| Formula | Symmetry | Case | Method | Remark | Total spin magnetic moment of the cell [μB] | Maximum local spin moment [μB] |
|---|---|---|---|---|---|---|
| tetragonal Hf2Zr3O10 | I4/mmm, No. 139 | N_O (site 3 of 3), 10% N-doped | DFT (PBEsol) | doubtful: the moment doesn't fit the electron count, so bands are partly filled on this k-mesh | 0.714 | 0.383 |
| monoclinic Ga2AlAs3 | Cm, No. 8 | V_As (q = 0) (next to 1 Al and 3 Ga), 30 atoms per supercell | DFT (PBEsol) | doubtful | 0.089 | 0.011 |
| β-Ga2O3 | C2/m | neutral Ga vacancy (4-fold site), 30-atom cell | r2SCAN meta-GGA | - | 3 | 0.771 |
| spinel nickel orthogermanate | - | Ga_Ge, 1 in every 4 substituted | BLYP | - | 15 | 1.506 |